DFT results

## Mg2Pt5AsP [P4mm]
LAK results
remark: doubtful: the cell and its end members may not have kept one structure
energy of mixing from Mg2Pt5P2 and Mg2Pt5As2 in the P4/mmm structure: 4.721 meV/atom